ωB97M-V/SMD//B3LYP-D4 with no outer waters gives aqueous [Zr(C3H6NO3)(OH)3(H2O)] (distorted octahedral, singlet, ligand bound by 1 amine N and 1 carboxyl O, protonated at alcohol O; ligand, in any protonation state: L-serinate) an orbital energy of the HOMO of -10.235 eV, an E$_{LUMO}$ (possibly a diffuse state) of 0.674 eV, a Gibbs energy of solvation in a continuum solvent of -194.3 kJ mol⁻¹ and a dipole magnitude of 15.62 D.

DD-r2SCAN predicts that a nitrogen atom occupying an oxygen lattice site adjacent to a nitrogen atom occupying an oxygen lattice site (NO–NO) in ordered Hf$_{0.5}$Zr$_{0.5}$O$_{2}$ in No. 7 (ordered phase of the alloy, minimum-energy defect configuration at each q) (remark: the spin is unsure; a doubtful electronic state; its two charges lie on unlike sites or axes; not checked against measurements) has a (2+/+) thermodynamic transition level above the valence band edge of 2.62 eV, a pressure coefficient of ε(+2/+1) − E$_{V}$ of -11 meV/GPa and a pressure coefficient of the depth of the (+2/+1) charge transition level below the conduction band edge of 24 meV/GPa.

HSE06 on r2SCAN geometries gives a Ga atom (bonded to 4 O; 3.49 Å from the defect) at an O vacancy holding one H (charge +1; as H on metal; the missing O was bonded to 2 Ga and 1 Zn; nearest metals Ga at 1.6 Å, Ga at 2.0 Å, Zn at 2.5 Å, Zn at 3.1 Å and Zn at 3.3 Å) in amorphous Ga-Zn oxide (Ga:Zn = 1:1) (remark: such values missed their lab check; a learned potential made the glass) a ⁷¹Ga quadrupole coupling constant (C_Q) of -13.8 MHz.

rev-vdW-DF2 predicts that CH$_{3}$CCH* → CH$_{3}$C* + CH* on Co/Si-terminated CoSi$_{2}$(110) (remark: this method missed its lab check) has an E$_{a}$ from the adsorbed reactant of 1.80 eV and a transition-state energy referenced to the vapor-phase reactant of -0.72 eV.